| Formula | Symmetry | System | Functional | Remark | Surface energy per unit area [J/m^2] | measured |
|---|---|---|---|---|---|---|
| SrAuSi3 | I4mm | (1 0 0)-oriented surface, 6.6 Å film | PET-OMat-S (machine-learned potential) | - | 0.7 | - |
| rhombohedral CdSnO3 | - | (0001)-oriented surface, 20.0 Å film | PBE | doubtful: it includes the strain energy of another functional's geometry | 0.5 | - |
| CoAg | R-3m | (10-10) surface, 6.2 Å film | EAM (force field) | - | 1.2 | - |
| SrSi2 | P4_132 | (0 0 1)-oriented surface, 9.7 Å film | revTPSS | doubtful: it includes the strain energy of another functional's geometry | 0.9 | - |
| baddeleyite-type TiO2 | - | (1 0 0)-oriented surface, 9.4 Å film | rev-vdW-DF2 | doubtful: it includes the strain energy of another functional's geometry | 1.4 | TiO2 (rutile, P42/mnm): mean surface energy 2.2 J/m² (calorimetry) |
| HfTi2 | C2/m | (1 0 0)-oriented surface, 9.7 Å film | PET-MAD-S 1.6 (machine-learned potential) | - | 1.9 | - |
| ZrSnO4 | I4_1/amd | (0 0 1)-oriented surface, 5.2 Å film | LAK | doubtful: it includes the strain energy of another functional's geometry | 2.3 | - |
| PtNiGe2 | Pmc2_1 | (0 1 0)-oriented surface, 17.9 Å film | PBEsol | - | 1.9 | - |